DFT results

r2SCAN+SOC predicts that trigonal InSc2Y3Sb6 (#156) (remark: doubtful: it includes the strain energy of another functional's geometry) has an E_form of -1.03 eV/atom.
PET-OMat-S (machine-learned potential) predicts that lonsdaleite Ge (ε_[11-20] = +0.8%, uniaxial) has a lowest zone-center optical phonon frequency (negative if imaginary) of 48.77 cm-1.
DFT (PBEsol) gives rhombohedral NbWTiC2 (#160) an average DOS within approximately ±0.2 eV of the Fermi level of 0.375 states/eV per atom.
DFT (PBE) predicts that hexagonal Ti6BSi2 (#189) (under biaxial strain of +1% in the (0001) plane) has an average DOS within approximately ±0.2 eV of the Fermi level of 0.649 states/eV per atom, an energy difference ΔE with respect to the unstrained lattice of 2.505 meV atom⁻¹ and an average in-plane stress (σxx + σyy)/2 (tensile > 0) of 2.805 GPa.
SCAN predicts that hexagonal NbSiC2 (#186) has an average DOS within approximately ±0.2 eV of the Fermi level of 0.381 states/eV per atom.
DFT (PBE) predicts that rhombohedral V3Al3N8 (#166) (under biaxial strain of -3% in the (0001) plane) has an energy difference ΔE with respect to the unstrained lattice of 24.35 meV atom⁻¹ and an average in-plane stress (σxx + σyy)/2 (tensile > 0) of -13.30 GPa.
DFT (PBEsol) gives monoclinic ordered CoGe0.5Si0.5 (#4) (ε_[100] = -0.75%, uniaxial) an energy difference ΔE with respect to the unstrained lattice of 0.537 meV atom⁻¹ and a uniaxial stress σ (positive in tension) of -1.985 GPa.
DFT (PBEsol) gives ZrTa5C6 (P2/m) (-2% biaxial strain in the (001) plane) a volume per atom of 10.9 A^3/atom.